Calculated properties

Task: estimate the RPBE result for the (111)[1-10] symmetric tilt grain boundary in θ-CuAl2 (remark: not checked against measurements; a lower structure may exist; sensitive to the k-points).
Answer: grain boundary energy 0.387 J/m^2

Q: What does DFT-PBEsol give for the asymmetric 43.1° grain boundary (3 -15 5)/(13 -9 3) (Σ37) in fcc Ir (remark: not checked against measurements)?
A: The grain boundary energy is 2.06 J/m^2.

Q: What does DFT-r2SCAN give for the Σ3 [1-10] (55-4)/(-1-18) asymmetric tilt boundary in fcc copper (remark: this method missed its lab check)?
A: The grain boundary energy is 0.68 J/m^2 and the interface excess volume per area is 0.17 angstrom.

Q: What does DFT-r2SCAN give for the Σ5 (210)[001] symmetric tilt grain boundary in CsCl-type IrAl (remark: not checked against measurements)?
A: The grain boundary energy is 1.475 J/m^2 and the interface excess volume per area is 0.44 angstrom.

Task: estimate the DFT-PBEsol result for the Σ61 (11 1 0)[001] symmetric tilt grain boundary in bcc Mo (remark: the same calculation in r2SCAN missed its lab check; may depend on the cell's size).
Answer: grain boundary energy 1.374 J/m^2

Task: estimate the DFT-r2SCAN result for the (31-41) twin boundary of HCP Ru (remark: this method missed its lab check).
Answer: grain boundary energy 2.029 J/m^2 and interface excess volume per area 0.30 angstrom

Q: What does DFT-PBEsol give for the Σ85 (920)[001] symmetric tilt grain boundary in fcc Al (remark: the same calculation in r2SCAN missed its lab check)?
A: The grain boundary energy is 0.582 J/m^2.

Q: What does DFT-r2SCAN give for the fcc Rh Σ5(210)[001] symmetric tilt grain boundary (remark: this method missed its lab check)?
A: The grain boundary energy is 1.457 J/m^2 and the interface excess volume per area is 0.38 angstrom.

Q: What does DFT-HSE06 give for the Σ53 (720)[001] symmetric tilt grain boundary in diamond-cubic Si (remark: not checked against measurements)?
A: The grain boundary energy is 0.613 J/m^2.

Task: estimate the RPBE result for the Σ9 (114)[1-10] symmetric tilt grain boundary in CsCl-type RuAl (remark: not checked against measurements).
Answer: grain boundary energy 1.459 J/m^2

Task: estimate the DFT-PBEsol result for the Σ3 (55-1)/(117)[1-10] asymmetric tilt grain boundary in rock-salt HfN (remark: not checked against measurements).
Answer: grain boundary energy 1.515 J/m^2

Q: What does DFT-PBEsol give for the Σ9 (7 7 10)/(-1 -1 14)[1-10] asymmetric tilt grain boundary in bcc Ta (remark: the same calculation in r2SCAN missed its lab check; may depend on the cell's size)?
A: The grain boundary energy is 1.503 J/m^2.